Computed values

tetragonal CoGe2 (cobalt digermanide) (I4/mcm), (101) surface plane, 5.6 Å slab | HSE (remark: doubtful: it includes the strain energy of another functional's geometry) | γ_surf: 1.0 J/m2
monoclinic La1 P2 S7 Tl2 (C2/m), Zn-on-Tl substitution (3-fold site), with 12.5% zinc | GGA-PBEsol | computed widest DOS gap near the Fermi level EF: 1.635 eV | computed occupied-unoccupied gap: 0.000 eV
trigonal Al2 C2 Hf3 V1 (P3m1), (11-20) surface plane, 4.7 Å slab | HSE (remark: doubtful: it includes the strain energy of another functional's geometry) | γ_surf: 2.4 J/m2
Ca5SbP2 (Fmmm), Bi substituting for P, 1 in 8 | r²SCAN | lattice parameter a: 11.36 angstrom | lattice parameter b: 11.32 angstrom | c-axis lattice parameter: 13.81 angstrom | average distance from the impurity site to the 8 nearest atoms: 3.122 angstrom | ΔV_atom/V_atom: 2.583 %
trigonal Br1 H2 I3 Y2 (P3m1) | r²SCAN-L | computed widest DOS gap near the Fermi level EF: 3.199 eV | computed occupied-unoccupied gap: 3.199 eV
tetragonal Ag3 Al1 Au12 (P4/mmm), In-on-Au substitution (site 2 of 5), sublattice concentration 1/24 | r²SCAN+D3(BJ) | near-Fermi-level density of states (DOS, window half-width ≈ 0.4 eV): 0.272 states/eV per atom
indium antimonide-IV (Cmcm), Ca-on-In substitution (site 2 of 2), with 16.7% calcium | HSE12s | near-Fermi-level density of states (DOS, window half-width ≈ 0.4 eV): 0.290 states/eV per atom
monoclinic Fe1 Mn1 Ni4 Pt2 (C2/m) | GGA-PBEsol (remark: doubtful: it relaxed to a cell whose proportions differ from the given one's by over 8%) | near-Fermi-level density of states (DOS, window half-width ≈ 0.4 eV): 1.399 states/eV per atom | spin polarisation of the electronic states near the Fermi level: -23.78 % | largest single-site spin moment (m_max): 3.192 μB
monoclinic Cu3 Ni2 Y2 (C2/m) | SevenNet-l3i5 (machine-learned potential) | mean atomic volume: 16 Å³/atom
orthorhombic Pb3 S1 Te3 Zn1 (Amm2), (010) surface plane, 11.8 Å slab | r²SCAN | γ_surf: 0.2 J/m2
monoclinic Al2 In3 P3 Sb2 (Cm), neutral P vacancy (next to 1 Al and 3 In), 30 atoms per supercell | GGA-PBEsol (remark: doubtful) | cell spin magnetic moment: 0.319 μB | largest single-site spin moment (m_max): 0.026 μB
EuGe2-type barium disilicide, Na-on-Ba substitution, with 16.7% sodium | r²SCAN | lattice parameter a: 4.010 angstrom | c-axis lattice parameter: 5.420 angstrom | average distance from the impurity site to the 6 nearest atoms: 3.255 angstrom | ΔV_atom/V_atom: -1.559 %
Co1 Cu4, (0001) slab, ≈10-Å-thick layer, film plane {111} in the underlying cubic frame, outermost Cu exchanged for Fe | HSE03 | net magnetic moment μ: 1.6 μ_B/atom
trigonal Pb2 Se1 Sn1 Te2 (P3m1), (11-20) surface plane, 8.9 Å slab | GGA-PBEsol | γ_surf: 0.3 J/m2
rhombohedral Hf1 Nb2 Ta2 (R-3m) | PET-MAD-S 1.6 (machine-learned potential) | bulk modulus B: 125 GPa
C11b Cr2Al (I4/mmm) | rVV10 | near-Fermi-level density of states (DOS, window half-width ≈ 0.4 eV): 0.824 states/eV per atom